Within rev-vdW-DF2, trigonal TiBr₂ (#164) (remark: not checked against measurements; has imaginary modes; open d shells are described poorly without a U) is found to have a ΔG_f(200 °C) from Ti(s) and Br₂(g, 1 bar), harmonic approximation of -1.006 eV atom⁻¹, a ΔG_f(300 °C) from Ti(s) and Br₂(g, 1 bar), harmonic approximation of -0.951 eV atom⁻¹ and a ΔG_f(400 °C) from Ti(s) and Br₂(g, 1 bar), harmonic approximation of -0.897 eV atom⁻¹.